TlNaS$_{3}$ (space group Cm, no. 8); r2SCAN+rVV10; DOS effective mass m$_{d}$* of the conduction band: 0.70 m0; effective conduction band density of states (300 K): 1.5e+19 cm⁻³; gap to the next-higher conduction band: 1.86 eV; m$_{h}$*: 2.3 m0; DOS effective mass m*$_{DOS}$ (holes): 3.8 m0; effective density of states at the valence band edge at 300 K: 1.9e+20 cm⁻³
Fr2SeCl6 (space group Fm-3m); r2SCAN+rVV10; calculated bandgap: 2.78 eV
Ca2Sc3S6 (space group C2/m); DFT-r2SCAN; width of the hyperbolic region: 0.07 eV; mean imaginary part of the interband dielectric function from 800 to 2500 nm: 0.09
VMg$_{30}$CuO$_{32}$ (space group Pmmm, no. 47); r2SCAN+U; E$_{VBM}$ − E$_{VBM}$(opposite spin): 0.02 eV; CBM offset between the two spin channels: 1.22 eV
Mg5Au4 (space group P63/mcm); DFT-r2SCAN; L* value: 93; CIELAB red-green coordinate a*: 0.00; CIE 1976 b* coordinate: 1; CIELAB chroma: 1
Y$_{4}$PS$_{3}$ (space group Cmmm, no. 65); DFT-r2SCAN; real part of the relative permittivity at 633 nm: -3.8; imaginary dielectric function ε$_{2}$(633 nm): 1.3
SnRh$_{2}$LaP (space group P4/nmm, no. 129); DFT-r2SCAN; shear elastic modulus: 54.5 GPa; elastic modulus: 143 GPa; Poisson's ratio: 0.31; density: 8.36 g/cm³; bulk modulus B: 128 GPa; universal anisotropy: 0.06
Zr$_{5}$Sc (space group Amm2, no. 38); DFT-r2SCAN; imaginary part of the interband dielectric function at 3 eV: 15; imaginary part of the interband dielectric function at 5 eV: 7.7
RhV$_{3}$N (space group Pm$\bar{3}$m, no. 221); DFT-r2SCAN; density of states at the Fermi energy: 0.66 per eV per atom
Rb$_{2}$NbI$_{6}$O$_{18}$ (space group R$\bar{3}$, no. 148); DFT-r2SCAN; calculated bandgap: 0.44 eV
CoIr2Pd (space group R-3m); DFT-r2SCAN; imaginary part of the interband dielectric function at 0.5 eV: 169; imaginary part of the interband dielectric function at 0.75 eV: 117; imaginary part of the interband dielectric function at 1 eV: 72; imaginary part of the interband dielectric function at 1.25 eV: 57; imaginary part of the interband dielectric function at 1.5 eV: 45; imaginary part of the interband dielectric function at 2 eV: 25
RuAuF$_{6}$ (space group C2/m, no. 12); r2SCAN+rVV10; Bader volume averaged over Au sites: 20.8 Å3; Bader volume averaged over Ru sites: 9.5 Å3; Bader volume averaged over F sites: 12.9 Å3
FeH$_{2}$P$_{2}$O$_{7}$ (space group C2/c, no. 15); DFT-HSE06; maximum absolute local magnetic moment on Fe (atomic-sphere integration): 3.43 μ_B
Ag$_{4}$TeF$_{10}$ (space group I4/m, no. 87); DFT-r2SCAN; free-carrier plasma frequency: 0.40 eV; Fermi-surface rms average of v$_{F}$: 0.50 ×10⁵ m/s; product of electrical resistivity ρ and carrier mean free path λ: 182 ×10⁻¹⁶ Ω m²; minimum plasma energy ħω_p: 0.25 eV; largest principal value of ω$_{p}$: 0.60 eV; ρλ product along the best axis: 84.5 ×10⁻¹⁶ Ω m²
Mn2ZnC (space group R3m); DFT-r2SCAN; Bader volume averaged over Mn sites: 10.4 Å3; Bader volume averaged over Zn sites: 15.6 Å3; Bader volume averaged over C sites: 9.3 Å3
AlBa$_{2}$SbS$_{5}$ (space group Pnma, no. 62); r2SCAN+rVV10; ratio of bulk modulus to shear modulus: 1.72; longitudinal speed of sound: 3.88 km s⁻¹; shear-wave speed c$_{s}$: 2.22 km s⁻¹; Debye-averaged speed of sound: 2.47 km s⁻¹; θ$_{Debye}$: 245 K; minimal lattice thermal conductivity (k$_{min}$): 0.52 W/m-K